{"compound": "NdO12Sm2Ta3 (010) surface", "space_group": "P2/c", "method": "band alignment (HSE06, as a correction to r2SCAN)", "remark": "4f levels left out", "conduction-band discontinuity ΔEC relative to cubic SiC at the HSE06 level [eV]": 1.58, "HSE06 VBO for holes coming from cubic SiC [eV]": 1.80, "HSE06 barrier height min(Φe, Φh) from SiC (cubic) for the most stable surface orientation [eV]": 1.58}
{"compound": "As3LiSi3", "space_group": "P63/m", "method": "r2SCAN+rVV10", "density [g/cm^3]": 3.12, "decomposition energy (negative if stable) [meV/atom]": 29, "cohesive energy per atom [eV atom⁻¹]": 3.83}
{"compound": "BaCaIN", "space_group": "R3m", "method": "r²SCAN", "density [g/cm^3]": 4.90, "decomposition energy (negative if stable) [meV/atom]": 106, "cohesive energy per atom [eV atom⁻¹]": 3.83}
{"compound": "Tl(OH)F2·H2O", "space_group": "Cm", "method": "r2SCAN+rVV10", "net magnetization [μB per atom]": 0.00}
{"compound": "α-cristobalite SiO2", "space_group": "P41212", "system": "(101) surface", "measured": "SiO2 (phase not stated): mean surface energy 0.3 J/m²", "method": "r²SCAN", "specific surface energy [J m-2]": 0.66}
{"compound": "Zr4Au2C3", "space_group": "R-3m", "system": "(0001) surface", "method": "r²SCAN", "E_vac − EF [eV]": 3.52}
{"compound": "AlCuMg3Te5", "space_group": "P21", "method": "r2SCAN+rVV10", "ΔEf [eV atom⁻¹]": -0.75}
{"compound": "Mg3ZnS4", "space_group": "I-42m", "method": "r²SCAN", "r2SCAN electronic dielectric constant": 4.12}
{"compound": "Cd2Hg2Se3Te", "space_group": "C2", "method": "r2SCANh", "theoretical Eg (direct) [eV]": 0.66, "theoretical band gap with SOC [eV]": 0.52, "density [g/cm^3]": 6.76, "decomposition energy (negative if stable) [meV/atom]": 29}
{"compound": "ZrO2", "space_group": "R-3", "measured": "ZrO2 (baddeleyite, P21/c): density 5.69 g/cm³ (specific gravity of pigment); ZrO2 (monoclinic, P21/c): cohesive energy 7.562 eV per atom (0 K)", "method": "r²SCAN", "density [g/cm^3]": 5.37, "decomposition energy (negative if stable) [meV/atom]": 126, "cohesive energy per atom [eV atom⁻¹]": 7.41}
{"compound": "CsSc10Te12", "space_group": "P2/m", "method": "r²SCAN", "modulus of elasticity in shear [GPa]": 18, "Young modulus [GPa]": 45}
{"compound": "chalcopyrite AlGaN2", "method": "r2SCAN+rVV10", "ΔEf [eV atom⁻¹]": -1.18}
{"compound": "La5NSe4", "space_group": "P-1", "method": "r²SCAN", "average volume per atom [A^3/atom]": 26.4}
{"compound": "Mo8O48Rb8Sb6TeW", "space_group": "C2", "method": "r²SCAN", "ΔEf [eV atom⁻¹]": -1.98}
{"compound": "C2Hf3Hg2N2Zr2", "space_group": "R-3m", "method": "r²SCAN", "density [g/cm^3]": 11.91, "cohesive energy per atom [eV atom⁻¹]": 6.29, "density of states at the Fermi level [per eV per atom]": 0.183}
{"compound": "Cd3Ni2Ti", "space_group": "Fd-3m", "method": "r²SCAN", "density [g/cm^3]": 8.67, "decomposition energy (negative if stable) [meV/atom]": 17, "cohesive energy per atom [eV atom⁻¹]": 3.07, "density of states at the Fermi level [per eV per atom]": 0.39}